According to HSE06, arsenic-site tellurium (TeAs) in InB₃P₂As₂ in Amm2, #38 (1 in 18) has a density of states N(E) averaged over approximately E_F ± 0.4 eV of 0.109 states/eV per atom.

According to r2SCAN, Co₆Ge₂Si in P6̄2m, #189 has a density of states N(E) averaged over approximately E_F ± 0.4 eV of 0.845 states/eV per atom, a spin polarisation of the electronic states near the Fermi level of -71.08 % and a maximum spin magnetic moment on a single atom of 1.349 Bohr magnetons.